At the DFT-PBEsol level, Zn₂BePd₃ (P4/mmm) shows a crystal density of 9.93 g cm⁻³, a decomposition energy ΔEd (compound minus competing phases) of 3 meV atom⁻¹ and a density of states at the Fermi level of 0.20 per eV per atom.
According to r²SCAN+rVV10, Sb3O5F4 (C2/c) has a crystal density of 5.43 g cm⁻³, a decomposition energy ΔEd (compound minus competing phases) of 122 meV atom⁻¹, an atomisation energy per atom of 3.97 eV per atom and a density of states at the Fermi level of 0.11 per eV per atom.
According to DFT (r2SCAN), ScZr3C4 (Pm-3m) has a crystal density of 5.87 g cm⁻³, a decomposition energy ΔEd (compound minus competing phases) of 55 meV atom⁻¹, an atomisation energy per atom of 7.29 eV per atom and a density of states at the Fermi level of 0.28 per eV per atom.
At the DFT (r2SCAN) level, chalcopyrite CGSe shows a crystal density of 5.54 g cm⁻³, a decomposition energy ΔEd (compound minus competing phases) of -42 meV atom⁻¹ and an atomisation energy per atom of 3.52 eV per atom. Experiment gives it a density of 5.56 g/cm³ (chalcopyrite) and a cohesive energy of 3.456 eV per atom (heat of atomization).
At the DFT (r2SCAN) level, Hg₂Li (P6₂22) shows a crystal density of 10.80 g cm⁻³, an atomisation energy per atom of 1.09 eV per atom and a density of states at the Fermi level of 0.266 per eV per atom.
At the DFT (r2SCAN) level, Ni₂ErP₂ (I4/mmm) shows a crystal density of 8.44 g cm⁻³, a decomposition energy ΔEd (compound minus competing phases) of -6 meV atom⁻¹ and a density of states at the Fermi level of 0.28 per eV per atom.
At the DFT (r2SCAN) level, magnesium bismuthate (P321) shows a crystal density of 7.77 g cm⁻³, a decomposition energy ΔEd (compound minus competing phases) of 64 meV atom⁻¹ and an atomisation energy per atom of 3.93 eV per atom.
At the r²SCAN+rVV10 level, Si₃As₄O₁₂ (P1) shows a crystal density of 3.52 g cm⁻³ and a decomposition energy ΔEd (compound minus competing phases) of 36 meV atom⁻¹.
According to DFT (r2SCAN), BaGe2O5 (Cmce) has a crystal density of 6.13 g cm⁻³, a decomposition energy ΔEd (compound minus competing phases) of 29 meV atom⁻¹ and an atomisation energy per atom of 5.24 eV per atom.
According to DFT (r2SCAN), Li4Zr5N7 (P-3m1) has a crystal density of 5.58 g cm⁻³, a decomposition energy ΔEd (compound minus competing phases) of 9 meV atom⁻¹, an atomisation energy per atom of 5.81 eV per atom and a density of states at the Fermi level of 0.17 per eV per atom.
According to DFT (r2SCAN), trifluorosulfonium tetrafluoroborate (Pnma) has a crystal density of 2.43 g cm⁻³, a decomposition energy ΔEd (compound minus competing phases) of -33 meV atom⁻¹ and an atomisation energy per atom of 4.02 eV per atom.
According to DFT (r2SCAN), Sc₄Sr₃O₉ (R3) has a crystal density of 4.45 g cm⁻³ and an atomisation energy per atom of 6.48 eV per atom.
According to r²SCAN+rVV10, Cu₂Tl₂SiTe₄ (Ibam) has a crystal density of 7.16 g cm⁻³, a decomposition energy ΔEd (compound minus competing phases) of 41 meV atom⁻¹, an atomisation energy per atom of 3.26 eV per atom and a density of states at the Fermi level of 0.08 per eV per atom.
At the DFT (r2SCAN) level, NiAs-type PbPt shows a crystal density of 14.95 g cm⁻³, a decomposition energy ΔEd (compound minus competing phases) of -58 meV atom⁻¹, an atomisation energy per atom of 4.53 eV per atom and a density of states at the Fermi level of 0.47 per eV per atom.
According to DFT (r2SCAN), Ga₂Zn₄NbTa (P4/mmm) has a crystal density of 9.40 g cm⁻³, a decomposition energy ΔEd (compound minus competing phases) of 1 meV atom⁻¹, an atomisation energy per atom of 3.49 eV per atom and a density of states at the Fermi level of 0.19 per eV per atom.
According to DFT (r2SCAN), NbZr₂C₃ (P6₃/mmc) has a crystal density of 6.96 g cm⁻³, an atomisation energy per atom of 7.63 eV per atom and a density of states at the Fermi level of 0.50 per eV per atom.
At the DFT (r2SCAN) level, CaSr₅O₆ (C2/m) shows a crystal density of 4.79 g cm⁻³, a decomposition energy ΔEd (compound minus competing phases) of 17 meV atom⁻¹ and an atomisation energy per atom of 5.33 eV per atom.
At the r²SCAN+rVV10 level, Ga2Se5 (P21212) shows a crystal density of 4.97 g cm⁻³, a decomposition energy ΔEd (compound minus competing phases) of 19 meV atom⁻¹ and an atomisation energy per atom of 3.27 eV per atom.
At the DFT (r2SCAN) level, YSc2ZrTiN5 (R3m) shows a crystal density of 5.51 g cm⁻³, a decomposition energy ΔEd (compound minus competing phases) of 56 meV atom⁻¹ and a density of states at the Fermi level of 0.25 per eV per atom.
According to r²SCAN+rVV10, TlHf3S6 (P-3m1) has a crystal density of 6.84 g cm⁻³, a decomposition energy ΔEd (compound minus competing phases) of 0 meV atom⁻¹, an atomisation energy per atom of 5.72 eV per atom and a density of states at the Fermi level of 0.25 per eV per atom.
According to DFT (r2SCAN), MoVLiN₃ (P6₃mc) has a crystal density of 5.92 g cm⁻³, a decomposition energy ΔEd (compound minus competing phases) of 58 meV atom⁻¹, an atomisation energy per atom of 5.27 eV per atom and a density of states at the Fermi level of 0.30 per eV per atom.
According to r²SCAN+rVV10, stannite-type CdCu₂GeTe₄ has a crystal density of 6.06 g cm⁻³, a decomposition energy ΔEd (compound minus competing phases) of 13 meV atom⁻¹ and an atomisation energy per atom of 3.16 eV per atom. As measured, it has a density of 6.12 g/cm³ (stannite, 300 K, X-ray).
At the DFT (r2SCAN) level, HfAl₂Mn₂ON₄ (R3̄m) shows a crystal density of 6.15 g cm⁻³, a decomposition energy ΔEd (compound minus competing phases) of 244 meV atom⁻¹ and an atomisation energy per atom of 5.60 eV per atom.
At the DFT (LDA) level, LaAsO (Cmcm) shows a crystal density of 6.72 g cm⁻³, a decomposition energy ΔEd (compound minus competing phases) of -15 meV atom⁻¹ and a density of states at the Fermi level of 0.15 per eV per atom.
According to DFT (r2SCAN), AlRb₅O₄ (Pnma) has a crystal density of 3.91 g cm⁻³, a decomposition energy ΔEd (compound minus competing phases) of 6 meV atom⁻¹ and an atomisation energy per atom of 3.66 eV per atom.
According to DFT (r2SCAN), GeRe₂O₆ (P4₂/mnm) has a crystal density of 9.59 g cm⁻³, a decomposition energy ΔEd (compound minus competing phases) of 77 meV atom⁻¹ and an atomisation energy per atom of 5.63 eV per atom.
According to DFT (r2SCAN), Ni₆FeMn (P4/mmm) has a crystal density of 8.72 g cm⁻³, a decomposition energy ΔEd (compound minus competing phases) of 57 meV atom⁻¹, an atomisation energy per atom of 4.60 eV per atom and a density of states at the Fermi level of 0.87 per eV per atom.
According to DFT (r2SCAN), Hg₃Ge₁₈O₆N₂₀ (P6̄) has a crystal density of 5.58 g cm⁻³, an atomisation energy per atom of 4.35 eV per atom and a density of states at the Fermi level of 0.04 per eV per atom.
According to DFT (r2SCAN), Ga₃Dy (R3̄m) has a crystal density of 8.17 g cm⁻³, a decomposition energy ΔEd (compound minus competing phases) of 10 meV atom⁻¹ and a density of states at the Fermi level of 0.27 per eV per atom.
At the DFT (r2SCAN) level, GaIn₂Cs₃Sb₁₂ (C2) shows a crystal density of 4.79 g cm⁻³, a decomposition energy ΔEd (compound minus competing phases) of 38 meV atom⁻¹ and an atomisation energy per atom of 2.54 eV per atom.
At the r²SCAN+rVV10 level, YTe₂S (Cmcm) shows a crystal density of 5.84 g cm⁻³, a decomposition energy ΔEd (compound minus competing phases) of 85 meV atom⁻¹, an atomisation energy per atom of 4.39 eV per atom and a density of states at the Fermi level of 0.15 per eV per atom.
At the DFT (r2SCAN) level, Ti3Ni20B6 (Fm-3m) shows a crystal density of 8.09 g cm⁻³, a decomposition energy ΔEd (compound minus competing phases) of -20 meV atom⁻¹, an atomisation energy per atom of 5.40 eV per atom and a density of states at the Fermi level of 0.72 per eV per atom.